Simulation summary

Within r2SCAN meta-GGA, the (10-10) surface of YRh2 (P63/mmc) is found to have a work function of 3.00 eV.
Within r2SCAN meta-GGA, the (103) surface plane of tetragonal CaAl₄ (I4/mmm, no. 139) is found to have a work function of 4.20 eV.
Within r2SCAN meta-GGA, the (131) surface plane of orthorhombic LaPbGe (Cmcm, no. 63) is found to have a work function of 3.41 eV.
The (120) surface plane of triclinic Ta₅W₄C₁₀ (P-1, no. 2) was studied in r2SCAN meta-GGA, where its work function equals 3.96 eV.